Simulation summary

crystal & space group & system & theory & remark & result \\
\hline
NbIr3 & Pm-3m & - & GGA-PBE & - & electronic DOS in a window of about ±0.2 eV centered on the Fermi energy 0.400 states/eV per atom; mean magnitude of the group velocity on the Fermi surface 5.933 10⁵ m/s; Hill-averaged shear modulus GH 209.0 GPa; E_VRH 515.2 GPa; elastic stiffness constant C11 532.9 GPa; elastic stiffness constant C12 215.3 GPa \\
Sn2S3Se & P3m1, #156 & lattice parameters set to W2S3Se values & PBE+D3(BJ) & - & electronic DOS in a window of about ±0.2 eV centered on the Fermi energy 0.471 states/eV per atom \\
Hg2SnSe2Te & Imm2, #44 & - & GGA-PBEsol & - & electronic DOS in a window of about ±0.2 eV centered on the Fermi energy 0.297 states/eV per atom \\
TaNbC2 & R-3m, #166 & - & GGA-PBEsol & - & electronic DOS in a window of about ±0.2 eV centered on the Fermi energy 0.352 states/eV per atom \\
Cu3PAs & Pmm2, #25 & - & LDA & - & electronic DOS in a window of about ±0.2 eV centered on the Fermi energy 0.485 states/eV per atom \\
NiAl7 & P-6m2 & +2.25% biaxial strain in the (0001) plane, other dimensions held & BLYP & - & electronic DOS in a window of about ±0.2 eV centered on the Fermi energy 0.419 states/eV per atom; strain energy 6.562 meV/atom; mean in-plane stress σ∥ (positive = tensile) 2.557 GPa \\
B2 IrAl & Pm-3m & - & r²SCAN & doubtful & electronic DOS in a window of about ±0.2 eV centered on the Fermi energy 0.232 states/eV per atom \\
RuCo5 & C2/m, #12 & - & r²SCAN & - & electronic DOS in a window of about ±0.2 eV centered on the Fermi energy 0.775 states/eV per atom; spin polarization near the Fermi level -46.67 %; largest local magnetic moment (spin contribution) 1.928 μ_B \\
Si4C & Imma, #74 & - & r²SCAN & - & electronic DOS in a window of about ±0.2 eV centered on the Fermi energy 0.121 states/eV per atom \\
ZrTaNb2N4 & P-6m2, #187 & -1.5% [0001] uniaxial strain & rev-vdW-DF2 & - & electronic DOS in a window of about ±0.2 eV centered on the Fermi energy 0.238 states/eV per atom; strain energy 4.440 meV/atom; uniaxial stress (+ tensile, − compressive) -8.421 GPa \\
PtCuAl2 & P3m1 & - & LDA & - & electronic DOS in a window of about ±0.2 eV centered on the Fermi energy 0.382 states/eV per atom; mean magnitude of the group velocity on the Fermi surface 6.915 10⁵ m/s \\
B2 NiMn & Pm-3m & -4.5% uniaxial strain along [111] & rSCAN & - & electronic DOS in a window of about ±0.2 eV centered on the Fermi energy 0.566 states/eV per atom; mean magnitude of the group velocity on the Fermi surface 4.296 10⁵ m/s; spin polarization near the Fermi level -45.55 %; largest local magnetic moment (spin contribution) 3.740 μ_B \\
CuZnO2 & R3m & - & LDA & - & electronic DOS in a window of about ±0.2 eV centered on the Fermi energy 0.646 states/eV per atom \\
HfZrTaSe6 & - & sheet, isotropic in-plane strain of +1.5% & GGA-PBEsol & - & electronic DOS in a window of about ±0.2 eV centered on the Fermi energy 0.334 states/eV per atom; strain energy 4.701 meV/atom; avg. in-plane σ2D (tension > 0) 1.261 N/m \\
CdSbSnBr & Pmmn, #59 & +1.5% [010] uniaxial strain & r²SCAN & - & electronic DOS in a window of about ±0.2 eV centered on the Fermi energy 0.241 states/eV per atom \\
HfZrS3O & Amm2, #38 & - & GGA-PBE & - & electronic DOS in a window of about ±0.2 eV centered on the Fermi energy 0.042 states/eV per atom \\